| Crystal | Theory | Remark | Activation barrier from the separately adsorbed reactants [eV] |
|---|---|---|---|
| reaction IrCp(CO)2* + O* → Ir(CO)2* + cyclo[CH(O)CHCHCHCH]* on Ir(100) | r²SCAN+rVV10//rev-vdW-DF2 | the same calculation in rev-vdW-DF2 missed its lab check; an adsorbate's ring lies on the surface, and has nearly left its metal; a much lower path may exist | 1.72 |